First-principles data

When CaAgAuGa₂ in Imm2, No. 44 is calculated with r²SCAN, the Im ε_inter at ħω = 0.5 eV is 35, the Im ε_inter at ħω = 0.75 eV is 39, the Im ε_inter at ħω = 1 eV is 24, the Im ε_inter at ħω = 1.25 eV is 16, the Im ε_inter at ħω = 1.5 eV is 18 and the Im ε_inter at ħω = 2 eV is 20.
We ran r²SCAN on SrIr2Zn3 in Cmcm and found that its Im ε_inter at ħω = 0.5 eV is 75, its Im ε_inter at ħω = 0.75 eV is 51, its Im ε_inter at ħω = 1 eV is 30, its Im ε_inter at ħω = 1.25 eV is 17, its Im ε_inter at ħω = 1.5 eV is 14 and its Im ε_inter at ħω = 2 eV is 13.